Tl2MnBr4Cl2 in I4/mmm by r²SCAN+U+rVV10 shifted to the HSE06 gap → zero-frequency electronic refractive index 2.46, ε_inf 6.04, real part of the complex refractive index at 589 nm 3.15, long-wavelength birefringence 0.199, Δn(589 nm) 1.018, photon energy hν at the 1 per micron onset of direct absorption 1.41 eV
Sc3(SeO3)4F in P6_3 by r²SCAN shifted to the HSE06 gap → zero-frequency electronic refractive index 1.88, ε_inf 3.53, real part of the complex refractive index at 589 nm 1.91, long-wavelength birefringence 0.042, Δn(589 nm) 0.044, Abbe value 38